Bi2TiAlO6 [Fm-3m]; DFT (PBEsol); atomic volume 11.4 A^3/atom
TiSi3O8 [P3m1, no. 156]; DFT (PBEsol); enthalpy of formation -2.90 eV atom⁻¹